Calculated properties

At the LAK ΔSCF on r²SCAN geometries level, an O atom (neighbours Ga at 1.92 Å (which has 4 O), Ga at 1.94 Å (4 O), Zn at 1.99 Å (5 O), In at 2.28 Å (6 O); 2.47 Å from the defect) at an O vacancy (charge +2; the missing O was bonded to 2 In and 1 Ga; nearest metals Ga at 2.4 Å, In at 2.5 Å, In at 2.5 Å, Ga at 3.0 Å and Zn at 3.1 Å) in a-InGaZnO4 (remark: not checked against measurements; a learned potential made the glass; without the cell's charged background, about 0.2 eV higher per unit of positive charge) shows a ΔE_B(O 1s) with respect to the pristine-film O average of 0.97 eV.